K2PtPu3O12 (P1, No. 1) / r²SCAN / Pu spin moment magnitude (with SOC) 1.74 μB / net spin magnetisation including spin-orbit coupling 1.87 μB per formula unit
Ir2CuAl8 (Immm) / r²SCAN / real part of the relative permittivity at 633 nm 9.5 / ε″(633 nm) 27
Y2IrAl8 (P4/mmm) / r²SCAN / imaginary dielectric function ε2 (interband only) at 3 eV 17 / imaginary dielectric function ε2 (interband only) at 5 eV 11
Ca2Ni3Ge2 (C2/m) / r²SCAN / Ni 3d orbital occupancy per atom 9.0 / centroid of the occupied Ni 3d PDOS (EF = 0) -1.77 eV / Ge 4s orbital occupancy per atom 1.6 / centroid of the occupied Ge 4s PDOS (EF = 0) -9.08 eV / Ge 4p orbital occupancy per atom 3.5 / centroid of the occupied Ge 4p PDOS (EF = 0) -3.23 eV
ZnSiAsP (Cc, No. 9) / GW (G0W0@r2SCAN) / calculated minimum vertical gap between the valence and conduction bands 1.97 eV / QP weight at the VBM 0.78 / quasiparticle renormalization factor Z at the CBM 0.80 / calculated energy gap including spin-orbit interaction 1.95 eV / calculated minimum direct band gap with spin-orbit coupling 1.95 eV
LaPd12 (I4/mmm, No. 139) / r²SCAN / absorption cross section per particle volume (C_abs/V) for a small sphere immersed in water, 400 to 700 nm 16 μm²/μm³ / absorption cross section per particle volume (C_abs/V) for a small sphere immersed in water, 700 to 1350 nm 4.5 μm²/μm³
BaRhAgSn2 (I-4m2, No. 119), 119Sn Mössbauer spectrum / r²SCAN / isomeric shift of Sn referred to CaSnO3 or SnO2 1.93 mm/s / ΔEQ(Sn) -1.08 mm/s / Vzz at the Sn nucleus 12.3 ×10²¹ V/m² / Sn-site field-gradient asymmetry parameter 0.61
C2H12MoN6O4 (P2_1/m, No. 11) / r2SCAN+rVV10 / Mo 4d orbital occupancy per atom 3.5 / Mo 4d-band center vs. VBM (occupied states) -3.31 eV / C 2p orbital occupancy per atom 1.8 / C 2p-band center vs. VBM (occupied states) -6.00 eV / O 2p orbital occupancy per atom 4.8 / O 2p-band center vs. VBM (occupied states) -1.75 eV
FrCuNiF6 (Imma, No. 74) / r2SCAN+U / density of states at the Fermi energy 0.081 per eV per atom
Mn3SnC (Pm-3m, No. 221) / r²SCAN / Vzz at the C nucleus 0.18 ×10²¹ V/m² / C-site field-gradient asymmetry parameter 0.00
Rb4IrF10 (I4/m, No. 87) / r²SCAN / iridium 5d density of states at the Fermi energy per eV per iridium atom 3.76 / fluorine 2p density of states at the Fermi energy per eV per fluorine atom 0.46
C12H28N4O2P2 (P-1) / r2SCAN+rVV10 / valence-band separation Ev1 − Ev2 0.14 eV
ScCu6Au6 (Immm) / r²SCAN / CIE L* 81 / CIELAB red-green coordinate a* 4 / CIE b* 0.00 / C* (CIELAB color) 4
Rb4Cu3HgF12 (Im-3m, No. 229) / r2SCAN+U / Rb 4p orbital occupancy per atom 6.0 / Rb 4p-band center vs. VBM (occupied states) -8.96 eV / Cu 3d orbital occupancy per atom 9.1 / Cu 3d-band center vs. VBM (occupied states) -3.85 eV / Hg 5d orbital occupancy per atom 9.9 / Hg 5d-band center vs. VBM (occupied states) -5.83 eV
Nb2V3Cr (R-3m, No. 166) / r²SCAN / stiffness coefficient c11 298 GPa / stiffness coefficient c12 150 GPa / stiffness coefficient c13 170 GPa / stiffness coefficient c33 300 GPa / stiffness coefficient c44 63.4 GPa / stiffness coefficient c14 9.2 GPa
Cs5ReO6 (C2/m) / r²SCAN / E_above_hull 0.0 meV atom⁻¹ / atomisation energy per atom 4.10 eV atom⁻¹ / density 5.97 g/cm^3 / ΔEf with SOC -1.760 eV atom⁻¹